Computed values

1. ZrHfSe<sub>3</sub>Te (P3m1, No. 156): optB88-vdW N(E) within ~0.2 eV of E<sub>F</sub> 0.173 states/eV per atom
2. Al<sub>4</sub>Ba (I4/mmm, No. 139), +4.5% biaxial strain in the (001) plane, other dimensions held: RPBE N(E) within ~0.2 eV of E<sub>F</sub> 0.327 states/eV per atom, strain-induced change in total energy 29.98 meV per atom, direction-averaged in-plane stress σ<sub>ip</sub> (positive for tension) 3.955 GPa